amorphous InGaZnO_x (In/Ga/Zn molar ratio 5/1/3), O atom (bonded to 2 In and 2 Zn; 3.99 Å from the defect) at an O vacancy (charge +2; the missing O was bonded to 3 In; nearest metals In at 2.3 Å, In at 2.6 Å, In at 2.6 Å, Zn at 2.9 Å and In at 2.9 Å); HSE06 on r2SCAN geometries (remark: such values missed their lab check; a learned potential made the glass); ¹⁷O QCC (C_Q) 2.85 MHz